Compound, Symmetry, Functional, Mean sound velocity (Debye average) [km/s], Maximum speed of sound in any direction [km/s], Minimum sound velocity over all directions [km/s], Polycrystalline acoustic impedance [MRayl], "Cahill–Watson–Pohl κ_L,min at T = 300 K [W m⁻¹ K⁻¹]"
MnGa2O4, Fd-3m, r²SCAN+U, 3.89, 7.41, 2.78, 39.7, 1.27
monoclinic Ga4V2O9, "C2/c, #15", r²SCAN+U, 4.44, 8.30, 3.56, 45.6, 1.43
tetragonal CsTlMnCl4, "P4/nmm, #129", r²SCAN+U+rVV10, 1.31, 3.42, 0.65, 12.5, 0.31
alpha-Al2O3, R-3c, r²SCAN, 7.11, 11.31, 5.83, 43.6, 1.80